MgSiO3 in non-crystalline form, reaction Si-O + H2 → Si-H + H-O of one molecule with one Si-O bond, at one 1.63 Å bond picked as typical, with the attacked Si bonded to 4 O, and the leaving O to 1 Si and 2 Mg at angles of 117° and 125° to the bond / r2SCAN+rVV10 (remark: this method missed its lab check on reaction energies; a learned potential made the glass; other bonds change too; the search is unsure in glasses with a metal) / reaction free energy (25 °C, 1 bar of each gas): 2.36 eV / reaction free energy (400 °C, 1 bar of each gas): 2.84 eV / reaction free energy (900 °C, 1 bar of each gas): 3.47 eV